{"compound": "CsCl-type HgLa", "method": "PBEsol", "density of states within about 0.2 eV of the Fermi level [states/eV per atom]": 1.385, "mean Fermi velocity [10⁵ m/s]": 3.487, "shear modulus (Hill average) [GPa]": 16.74, "Young's modulus (Hill average) [GPa]": 45.77, "elastic constant C11 [GPa]": 68.45, "elastic constant C12 [GPa]": 52.04}
{"compound": "Al2AgNi", "space_group": "R3m, No. 160", "system": "+3% biaxial strain in the (0001) plane", "method": "MACE-MPA-0 (machine-learned potential)", "energy relative to the unstrained cell [meV/atom]": 12.68, "mean in-plane stress, positive in tension [GPa]": 4.194}
{"compound": "K3TeF", "space_group": "Pm-3m", "system": "-1.2% biaxial strain in the (001) plane", "method": "TASK", "electron effective mass [electron masses]": 0.46}
{"compound": "Zn3MgO4", "space_group": "I-42m, No. 121", "method": "SevenNet-l3i5 (machine-learned potential)", "volume [Å³ per atom]": 12}
{"compound": "Ni7Lu3B2", "space_group": "P6_3/mmc, No. 194", "method": "PBE", "formation energy [eV per atom]": -0.6}
{"compound": "MoSnS4", "space_group": "Imma, No. 74", "system": "at 1.5 GPa", "method": "r²SCAN+rVV10", "density of states within about 0.4 eV of the Fermi level [states/eV per atom]": 0.471}
{"compound": "NbBaO3", "space_group": "Pm-3m, No. 221", "system": "at 20 GPa", "method": "LDA", "computed band gap [eV]": 0.0}
{"compound": "Zr3PbO4F6", "space_group": "Fm-3m, No. 225", "system": "-0.75% biaxial strain in the (001) plane", "method": "PBEsol", "computed smallest direct gap [eV]": 3.448}
{"compound": "Sc3AlN4", "space_group": "R-3m", "method": "PBEsol", "volume [Å³ per atom]": 10}
{"compound": "Ge3SiO8", "space_group": "P2/m, No. 10", "system": "+1.6% biaxial strain in the (010) plane", "method": "PBE+D3(BJ)", "electron effective mass [electron masses]": 0.28}
{"compound": "InScO3", "space_group": "R32, No. 155", "method": "MACE-MPA-0 (machine-learned potential)", "volume [Å³ per atom]": 13}
{"compound": "aluminum nitride", "space_group": "P6_3/mmc, No. 194", "system": "started as NiAs type", "method": "GW (G0W0@PBE)", "computed band gap [eV]": 6.2, "experiment": "AlN (phase not stated): band gap 6.2 eV (extrapolated to 0 K, Varshni fit)"}